DFT results

Formula & Symmetry & Case & Theory & Remark & Substitutional energy [eV] \\
\hline
A15 Nb$_3$Ir & - & Al incorporated on the Ir sublattice, 1 in 8 & HSE06 & - & 1.41 \\
4Hb-TaS$_2$ & P6$_3$/mmc, no. 194 & Te incorporated on the S sublattice (site 1 of 2), 1 in 24 & r2SCAN+D3(BJ)-ATM & - & 1.45 \\
1T-VSe2 & P-3m1 & La substituting for V, 1 in 9 & r2SCAN & doubtful: it includes the strain energy of another functional's geometry & -0.89 \\
Au$_7$Zn & Fm$\bar{3}$m, no. 225 & Al incorporated on the Zn sublattice, 1 in 4 & MACE-MPA-0 (machine-learned potential) & - & -0.31 \\
rhombohedral BaTiO$_3$ & R3m, no. 160 & Lu incorporated on the Ba sublattice, 1 in 9 & r2SCAN & - & 0.21 \\
InAl$_3$P$_2$As$_2$ & Cm, no. 8 & O incorporated on the P sublattice (next to 3 Al and 1 In), 1 in 8 & SOGGA & doubtful: it includes the strain energy of another functional's geometry & -1.82 \\
K$_2$CdTiO$_4$ & I$\bar{4}$, no. 82 & Zr incorporated on the Ti sublattice, 1 in 4 & PBEsol & - & 0.04 \\
Ba3Au2Zn2As4 & P-3m1 & Co substituting for Au, 1 in 6 & PET-OMat-S+D3(BJ) (machine-learned potential) & - & 1.17 \\
MgAl2Se4 & I-4 & Sb substituting for Se, 1 in 20 & PBEsol & - & 2.61 \\
Cd$_2$HgO$_3$ & R$\bar{3}$m, no. 166 & Bi incorporated on the Cd sublattice, 1 in 8 & r2SCAN+SOC & doubtful: it includes the strain energy of another functional's geometry & 1.38 \\
Cd$_4$Zn$_2$STe$_5$ & P1, no. 1 & Al incorporated on the Zn sublattice (site 1 of 2), 1 in 6 & r2SCAN+SOC & doubtful: it includes the strain energy of another functional's geometry & 1.06 \\
Ti5In2N3 & R-3m & Ge substituting for In, 1 in 8 & PBEsol & - & -0.24 \\
Sc$_2$In$_3$AlN$_6$ & Pmm2, no. 25 & P incorporated on the N sublattice (site 4 of 6), 1 in 12 & HSE06 & - & 2.71 \\
FrAu$_3$Se$_2$ & P$\bar{3}$m1, no. 164 & I incorporated on the Se sublattice, 1 in 12 & optB88-vdW & doubtful: it includes the strain energy of another functional's geometry & 0.79 \\
Rb$_2$Po$_3$ & Cc, no. 9 & Cs incorporated on the Rb sublattice (site 2 of 2), 1 in 12 & r2SCAN & - & -0.07 \\
BaLaAgS$_3$ & Cmcm, no. 63 & Bi incorporated on the S sublattice (5-fold site), 1 in 18 & r2SCAN+D3(BJ)-ATM & - & 3.53 \\
NbSnS$_2$Se$_2$ & P$\bar{3}$m1, no. 164 & Bi incorporated on the Sn sublattice, 1 in 4 & SevenNet-0 (machine-learned potential) & doubtful: it includes the strain energy of another functional's geometry & 0.99 \\
AgCu$_2$I$_4$ & I$\bar{4}$, no. 82 & Te incorporated on the I sublattice, 1 in 20 & TM & doubtful: it includes the strain energy of another functional's geometry & 1.12 \\
AgCd$_2$GaS$_2$Se$_2$ & Cm, no. 8 & Bi incorporated on the Se sublattice (next to 3 Cd and 1 Ga), 1 in 8 & r2SCAN & - & 2.46 \\
Ca$_3$Ni$_2$Zn$_2$Sb$_4$ & P$\bar{3}$m1, no. 164 & Al incorporated on the Zn sublattice, 1 in 6 & LDA & doubtful: it includes the strain energy of another functional's geometry & -0.51 \\
HfZrTa2Se8 & Cm & Br substituting for Se (site 6 of 8), 1 in 16 & PET-MAD-S 1.6 (machine-learned potential) & doubtful: it includes the strain energy of another functional's geometry & -0.33 \\
TaSnSSe$_3$ & P3m1, no. 156 & I incorporated on the S sublattice, 1 in 4 & rev-vdW-DF2 & - & -0.06 \\
CdGeTeO$_6$ & P312, no. 149 & N incorporated on the O sublattice, 1 in 18 & r2SCAN+D3(BJ)-ATM & - & 4.49 \\
V$_3$AlC$_2$ & P6$_3$/mmc, no. 194 & N incorporated on the C sublattice, 1 in 16 & HSE06 & - & -0.73 \\